First-principles data

Compound & Space group & Functional & E$_{form}$ [eV/atom] \\
\hline
Cd$_2$MnTe$_3$ & P3m1, No. 156 & r2SCAN+rVV10 & -0.52 \\